DFT (r2SCAN) predicts that TiRhCu [C2/c, #15] has a product of resistivity and electron mean free path along the least favourable axis of 23.5 ×10⁻¹⁶ Ω m².
DFT (r2SCAN) predicts that Ca5Au6Zn [Immm] has an absorptive part of the interband relative permittivity at 0.5 eV of 89, an absorptive part of the interband relative permittivity at 0.75 eV of 41, an absorptive part of the interband relative permittivity at 1 eV of 24, an absorptive part of the interband relative permittivity at 1.25 eV of 20, an absorptive part of the interband relative permittivity at 1.5 eV of 13 and an absorptive part of the interband relative permittivity at 2 eV of 11.
DFT (r2SCAN) gives CaCo2B2 [Fddd, #70] a product of resistivity and electron mean free path along the least favourable axis of 65.3 ×10⁻¹⁶ Ω m².
r2SCAN+rVV10 predicts that Sr2CaGeN [P4/mmm] has a ΔH_f of -0.76 eV/atom.